Simulation summary

DFT-PBE gives a (010)-oriented film of NiZr (roughly 10 Å in thickness, outermost Zr sites occupied by Hf) a vacuum work function of 3.88 eV.
DFT-r2SCAN predicts that InGa3Sb4 (P-43m) has a cell parameter a of 6.243 Å.
LAK predicts that HgCd4MgSe4S2 (Cm) (remark: doubtful: it includes the strain energy of another functional's geometry) has an E_f of -0.82 eV per atom.
r2SCAN+rVV10 predicts that a freestanding sheet of TiZr2HfSe8 (P2/m) (layer count 2) has an ionization potential (IP) of 5.78 eV.